Simulation summary

compound	space group	case	method	remark	result	experimental value
MgPb$_4$S$_4$Se	#12	-	MACE-MPA-0 (machine-learned potential)	-	isotropic shear modulus μ (Hill approximation) 22.85 GPa; isotropic Young's modulus in the Voigt–Reuss–Hill (VRH) scheme 57.11 GPa; polycrystalline Poisson's ratio ν (Hill average) 0.250; longitudinal sound velocity v$_l$ (polycrystalline) 3.190 km s⁻¹; isotropic aggregate V$_S$ 1.842 km s⁻¹; elastic-constant Debye temperature T$_D$ 205.1 K	-
Y$_8$GeSe$_3$S$_3$	#166	neutral Se vacancy (VSe), 30-site supercell	r2SCAN	-	average outward movement of the atoms coordinating the defect site -0.052 Å; largest displacement of a host atom 0.071 Å	-
Hf$_2$S$_3$	#148	-	HSE06	doubtful: it includes the strain energy of another functional's geometry	E$_f$ -1.7 eV/atom	-
Au5Cu	-	(100) film, about 10 Å thick, with Zn for the outermost Au	PBEsol	doubtful	N(E) within ~0.2 eV of E$_F$ 0.337 states/eV per atom	-
CoNi	#187	-	PBEsol	-	net magnetization 1.2 μB per atom	CoNi (Fm-3m): saturation moment per atom = 1.2 μB (extrapolated to 0 K and infinite field, magnetic induction)
Hf$_3$TiP$_4$(11$\bar{2}$0) surface	#156	slab thickness = 9.0 Å	rev-vdW-DF2	doubtful: it includes the strain energy of another functional's geometry	surface energy σ 2.0 J/m^2	-
Ta$_3$Mo$_4$	-	(001) thin film, parent-cubic {100} orientation, thickness of about 11 Å, with replacement of the outermost molybdenum by niobium	LDA	-	E$_{vac}$ − E$_F$ 4.2 eV	-
Na$_4$MgSi$_2$Se$_6$	#5	-	DD-RSH-CAM	-	theoretical max. energy gap near E$_F$ 4.398 eV; theoretical gap between the highest occupied and lowest unoccupied levels 4.398 eV	band gap = 2.85 eV (monoclinic)
KHg$_2$AlS$_4$(0 0 1) surface	#23	slab thickness = 12.7 Å	PET-OMAD-S (machine-learned potential)	-	surface energy σ 0.1 J/m^2	-
PdNb2Te4Se2	Cm	-	r2SCAN+rVV10	-	average nearest-neighbor distance around Se (CN = 3) 2.622 Å; average nearest-neighbor distance around Te (CN = 3) 2.784 Å	-
monoclinic RuNiLa2O6	P21/c	(010) surface plane, 5.6 Å thick film	PBEsol	doubtful	E$_{vac}$ − E$_{CBM}$ 4.0 eV	-
SnSb3Te6	Cm	-	r2SCAN+SOC	doubtful: it includes the strain energy of another functional's geometry	E$_f$ -0.1 eV/atom	-
Sc$_5$Pd$_2$As	#69	neutral interstitial Sc (Sc$_{\mathrm{i}}$), 32-site supercell	PBEsol	-	N(E) within ~0.4 eV of E$_F$ 0.992 states/eV per atom	-
W$_2$Mo(0 0 1) surface	#63	slab thickness = 11.1 Å	vdW-DF2	-	E$_{vac}$ − E$_F$ 4.9 eV	-
BaSr$_2$In$_3$Sn$_3$H$_3$	#146	-	r2SCAN	-	CBM effective mass 0.26 mₑ	-
HfRh$_4$Zn$_2$Si	#123	Ga on the Si site (GaSi), site fraction 1/4	PBEsol	-	N(E) within ~0.4 eV of E$_F$ 0.236 states/eV per atom	-